an extra S atom in amorphous Ti42Si8N50, in one cell, at the highest saddle of the easiest endless path, with nearby atoms Ti 2.15, Ti 2.33, Ti 2.52 Å away, without zero-point energy | PBEsol on rescaled r2SCAN geometries (remark: not checked against measurements; for H in metallic glasses such barriers are mostly above the measured ones; a learned potential made the glass) | activation energy of permeation (per atom, from triplet S2 gas) 0.14 eV
an extra F atom in amorphous Ru72B28, in one cell, at the highest saddle of the easiest endless path, with nearby atoms Ru 2.06, Ru 2.08, Ru 2.08, Ru 2.14, Ru 2.60 Å away, without zero-point energy | r2SCAN (remark: not checked against measurements; for H in metallic glasses such barriers are mostly above the measured ones; a learned potential made the glass) | activation energy of permeation (per atom, from F2 gas) 1.51 eV